{"compound": "Pd3Bi2S2(001) surface", "space_group": "C2/m", "method": "PET-MAD, on structures that it relaxed and DFT didn't", "remark": "on (001), C next to Pd, O to Bi", "barrier to splitting gaseous CO2 by a learned potential, which relaxed the structures [eV]": 2.53, "barrier to splitting adsorbed CO2 by a learned potential, which relaxed the structures [eV]": 2.77, "transition-state energy for splitting CO2 by a learned potential, which relaxed the structures [eV]": 2.53, "energy of CO2's fragments side by side by a learned potential, which relaxed the structures [eV]": 1.90}
{"compound": "KPdSn3(001) surface", "space_group": "I4mm", "method": "PET-MAD, on structures that it relaxed and DFT didn't", "remark": "on the first side of (001), C next to Pd, O to K, Pd and Sn", "barrier to splitting gaseous CO2 by a learned potential, which relaxed the structures [eV]": 0.75, "barrier to splitting adsorbed CO2 by a learned potential, which relaxed the structures [eV]": 1.55, "transition-state energy for splitting CO2 by a learned potential, which relaxed the structures [eV]": 0.75, "energy of CO2's fragments side by side by a learned potential, which relaxed the structures [eV]": 0.33}